optPBE-vdW run on orthorhombic Ag2GeSSe2 [Cmc2_1], In replacing Ge, 1 of 6 replaced (remark: doubtful: it includes the strain energy of another functional's geometry) finished: energy of substitution = -0.34 eV
optPBE-vdW run on CsRb3Au4 [R-3m], (11-20) surface, 11.5 Å film finished: CBM depth below vacuum = 2.75 eV
PBEsol run on tetragonal TiCo2Pt [P4_2/mmc], neutral Pt-on-Ti antisite defect, relative to the pure elements, supercell of 32 atoms finished: defect formation enthalpy ΔHf = 2.49 eV
r²SCAN run on LaAs2 [P21/c], (010) surface, 10.2 Å film finished: γ_surf = 0.78 J/m^2
r²SCAN run on B2 TiCo [Pm-3m], Mo replacing Ti, 1 of 16 replaced finished: energy of substitution = 0.97 eV
r²SCAN run on GePbC [P-3m1], (11-20) surface, 5.8 Å film finished: mean nearest-neighbor separation = 1.996 Å, slab thickness between the outermost nuclei = 4.175 Å, smallest interatomic separation = 1.830 Å
LDA run on cubic CaCo3V4O12 [Im-3], Cl replacing O, 1 of 24 replaced (remark: doubtful: the cells may differ in a second way, such as a distortion that only some of them made, so their differences needn't come from the stated change) finished: spin polarisation near the Fermi level = -35.46 %, total magnetic moment per cell = 16.14 μB, maximum spin magnetic moment on a single atom = 2.257 μB
PBEsol run on orthorhombic Au4ZnGe [Fddd] finished: incompressibility = 93 GPa
r²SCAN run on monoclinic Na5AgAs2S8 [Pm] (remark: doubtful) finished: direction-averaged hole mass mh (harmonic mean) = 2.988 m_0
PBEsol run on hexagonal FrYO2 [P6_3/mmc], neutral interstitial O, relative to the pure elements, supercell of 32 atoms finished: defect formation enthalpy ΔHf = 2.19 eV
HSE06 run on orthorhombic Cd2Zn3S3Se2 [Imm2] finished: volume per atom = 23.3 Å3/atom
PBEsol run on RaCd2As2 [P-3m1], (11-20) surface, 6.8 Å film finished: calculated Eg = 0.15 eV